First-principles data

We ran r²SCAN+rVV10 on the band of the scissor of NH2 bonded to Si (the lower in wavenumber of 2 such; 2 modes per cell) at the reacting site after the step Ru(chd)(CO)3 → Ru(chd)(CO)2* + CO (chd = 1,3-cyclohexadiene) on β-Si₃N₄(0001) (NH₂: 6.0 nm⁻², NH: 6.0 nm⁻²) (in-plane cell area of 1.5 nm²) (remark: such values missed their lab check in r2SCAN+rVV10; the product may have lower forms) and found that its harmonic vibrational frequency of the band's lowest mode is 1526 cm^-1 and its harmonic wave number of the uppermost mode in the band is 1530 cm^-1. We ran r2SCAN on the point defect Gd(La) in rhombohedral lanthanum aluminate (remark: this charge state isn't settled) and found that its nearest-neighbor Gd-O distance (charge state +1) is 2.39 Å and its displacement of Gd from the lattice site in charge state +1 is 0.14 Å. We ran HSEsol on Lu(Hf)-Ti(Hf) in m-hafnium oxide (lowest-energy configuration for each charge state) (remark: not checked against measurements) and found that its relaxation volume in charge state -1 with the Fermi level at the valence band maximum is 1.7 Å3, its ΔV_rel (q = -1, EF = EC) is -0.1 Å3, its dE_f/dε_∥ ((001) biaxial strain, tension positive, charge state -1, EF = E_VBM) is 4 meV/% and its slope of defect formation energy vs. tensile strain, uniaxial stress along [100], charge -1, Fermi level at the valence band edge is -46 meV/%. When HfI adsorbed on Hf/N-terminated HfN(100) is calculated with r²SCAN+rVV10//rev-vdW-DF2 (remark: the same calculation in rev-vdW-DF2 missed its lab check), the E_form (ref. Hf(s), HI(g), H₂(g)) is -1.16 eV.